| Crystal | Symmetry | Case | Theory | Remark | Result |
|---|---|---|---|---|---|
| Ti2MoC2 | C2/m | (101) surface, ending in Ti2MoC2 over Ti2MoC2 | DFT (r2SCAN) | - | surface energy 2.19 J/m² |
| PdSi3P4 | I-42m | (101) surface, ending in half a plane of Pd over P | DFT (r2SCAN) | - | filled surface states above valence top 0.54 eV; tensile surface stress averaged over directions -0.1 N/m |
| MgAl2S4 | R-3m | self-trapped hole | r²SCAN+rVV10 | - | trapping energy 0.14 eV |
| NdRh3C | Pm-3m | (110) surface, ending in half a plane of Rh over NdRhC | DFT (r2SCAN) | - | surface energy 1.77 J/m² |
| tetragonal intermetallic FeGa₃ | P4₂/mnm | self-trapped electron polaron | DFT (r2SCAN) | no self-trapped carrier was found | trapping energy 0.00 eV |
| HfNbGaC | P-3m1 | (0001) surface, ending in Ga over Nb and, on the other side, ending in Hf over C | DFT (r2SCAN) | - | mean surface energy 2.35 J/m²; mean tensile surface stress averaged over directions 2.3 N/m |
| orthorhombic YGe₃ (yttrium germanide) | Cmcm | (131) surface plane, top layer 2 Ge, then Ge | DFT (r2SCAN) | - | work function 3.89 eV |
| ilmenite-type VCuO₃ | R3̄ | Hᵢ center | r²SCAN with HSE06 band edges | - | emission width at 300 K (hole capture at charge 0) 0.30 eV |
| rock-salt BaTe | - | V_Te center, in the growth that favours it most | r²SCAN+rVV10 with HSE06 band edges | further charges may be stable | formation energy with Fermi level in mid gap -0.60 eV |
| orthorhombic InBr₂F | Immm | - | hybrid DFT (HSE06) | - | calculated layer band gap 4.22 eV |
| monoclinic InSiSe₃ | C2/m | O_Se center, site 4i at 0.42 0 0.76, in the growth that favours it most | r²SCAN+rVV10 with HSE06 band edges | - | formation energy with Fermi level in mid gap 1.53 eV |
| Ag3PS4 | Pmn21 | interstitial Ag | r²SCAN with HSE06 band edges | - | transition level above valence band (+1/-1) 1.60 eV; transition level below conduction band (+1/-1) 0.64 eV |
| Mn₀.₇₅Sc₀.₂₅CoSi | Pnma | random solid solution | DFT (r2SCAN) | - | mean sizes of spin moments in atomic spheres (Mn) 3.48 μB; mean sizes of spin moments in atomic spheres (Sc) 0.12 μB; mean sizes of spin moments in atomic spheres (Co) 0.63 μB; mean sizes of spin moments in atomic spheres (Si) 0.07 μB |
| hexagonal WMoSe₄ (tungsten molybdenum selenide) | P6̄m2 | W_Mo center, in the growth that favours it most | r²SCAN+rVV10 with HSE06 band edges | - | formation energy with Fermi level at valence band top (charge 0) 0.02 eV |
| tetragonal Zn₃Mg₂SeS₄ | I4̄m2 | V_Se center, in the growth that favours it most | r²SCAN with HSE06 band edges | further charges may be stable | formation energy with Fermi level in mid gap 2.45 eV |
| gittinsite (ZrCaSi₂O₇) | - | Tm_Ca center, in the growth that favours it most | r²SCAN with HSE06 band edges | further charges may be stable | formation energy with Fermi level at valence band top (charge +1) -4.07 eV; formation energy with Fermi level at valence band top (charge 0) 1.03 eV |
| monoclinic ZrTe₃ (zirconium telluride) | P2₁/m | (001) surface plane, top layer 2 Te, then Zr | r²SCAN+rVV10 | - | outer atoms move out from slab middle (Te) 0.01 Å |
| Ga₀.₉₃₃Au₀.₀₆₇Sb | F4̄3m | random solid solution | r²SCAN+rVV10 | Its Au was calculated without spin, though such an ion may have a moment. In our three tests the state with spin was the lower, so these values may be a wrong state's | mixing energy 9.2 meV/atom; interaction parameter 0.295 eV per shared site; density 5.84 g/cm³; volume above Vegard's law 0.0 % |
| TaW3 | Cmcm | (010) surface, ending in TaW3 over TaW3 | DFT (r2SCAN) | - | tensile surface stress averaged over directions 4.4 N/m |
| cubic NiP₂(100) | Pa3̄ | top layer P, then Ni | DFT (r2SCAN) | - | surface energy 1.14 J/m² |
| trigonal MoSeS | P3̄m1 | V_Mo center | r²SCAN+rVV10 with HSE06 band edges | - | unpaired electrons (charge +1) 1 |
| diamond-cubic Ge | - | Te_Ge center | r²SCAN with HSE06 band edges | - | zero phonon line (hole capture at charge +1) 0.41 eV; relaxation energy (hole capture at charge +1) 0.09 eV; emission peak if radiative (hole capture at charge +1) 0.33 eV; emission width at 300 K (hole capture at charge +1) 0.16 eV |
| trigonal K₂GeF₆ | - | Al_Ge center | DD-RSH-CAM | further charges may be stable | transition level above valence band (0/-1) 5.09 eV; transition level below conduction band (0/-1) 8.39 eV |
| double perovskite MnNiBi₂O₆(010) | P2₁/c | top layer O, then O and Bi | r²SCAN+U | - | filled surface states above valence top 0.12 eV; empty surface states below conduction bottom 0.69 eV; tensile surface stress averaged over directions 1.6 N/m |
| tetragonal CaIr₂Si₂ (calcium iridium silicide) | I4/mmm | (001) surface plane, top layer Ca, then Si and, on the other side, top layer Si, then 2 Ir | DFT (r2SCAN) | - | mean surface energy 1.35 J/m²; mean tensile surface stress averaged over directions 0.4 N/m |
| rhombohedral Bi₈Te₃ (bismuth telluride) | R3̄m | (101̄1) surface plane, top layer a half-occupied layer of Te, then Bi, Bi, Te, Bi, Bi and Bi | r²SCAN+rVV10 | - | tensile surface stress averaged over directions 0.7 N/m |
| orthorhombic SnZnAsP | I2₁2₁2₁ | Sn_Zn center | hybrid DFT (HSE06) | - | transition level above valence band (+2/+1) 1.11 eV; transition level below conduction band (+2/+1) 0.02 eV; transition level above valence band (+1/0) 1.14 eV; transition level below conduction band (+1/0) 0.00 eV |
| hexagonal CaOHCl(112̄0) | P6₃mc | top layer CaOHCl, then CaOHCl, from the bulk band edges | DFT (r2SCAN) | - | ionization energy 6.88 eV |
| rhombohedral NiCl₂O₈ | R3̄ | - | r²SCAN+rVV10 | - | calculated layer band gap 3.13 eV; calculated layer least direct gap within one spin 3.14 eV |
| tetragonal Sn₃O₄ (tin oxide) | P4₂/mbc | Cl_O center, site 8g at 0.33 0.83 0.25 | r²SCAN with HSE06 band edges | - | transition level above valence band (+1/-1) 1.76 eV; transition level below conduction band (+1/-1) 0.60 eV |
| rhombohedral LiTaF₆ (lithium tantalum fluoride) | R3̄ | (112̄6) surface plane, top layer F, then 2 F | DFT (r2SCAN) | - | outer atoms move out from slab middle (F) -0.48 Å |
| trigonal GaSiS₃ | P3̄1m | - | r²SCAN+rVV10 | - | layer electron affinity 4.29 eV; layer thickness between outermost nuclei 3.15 Å; layer strain when freed 0.0 %; layer spacing in the crystal 6.44 Å; shortest contact between layers 3.75 Å |